PW91 gives NiRh2Al5 in Pmm2 an electronic density of states near the Fermi level (within about 0.2 eV) of 0.391 states/eV per atom.
PBE gives BaMnPbSb in Imm2 (fixed BaMnPbBi cell) an electronic density of states at the Fermi level N(E_F) of 0.726 states/eV per atom, a spin polarization near the Fermi level of 2.60 % and a max. atomic spin moment m_s of 3.826 μ_B.